| formula | functional | remark | lg(k_fwd/s⁻¹) at 200 °C | lg(k_fwd/s⁻¹) at 300 °C | lg(k_fwd/s⁻¹) at 400 °C |
|---|---|---|---|---|---|
| reaction Mo((CH3)3CN)* → Mo(CH3C(CH2)(CH3)N)* + H* on Mo(110) | harmonic transition-state theory on rev-vdW-DF2 | this method missed its lab check on barriers; a bond is so stretched that an adsorbate may be little more than its pieces; a ligand is bound by another atom than usual; the barrier may be too low, as DFT didn't follow the whole path | 5.7 | 6.9 | 7.8 |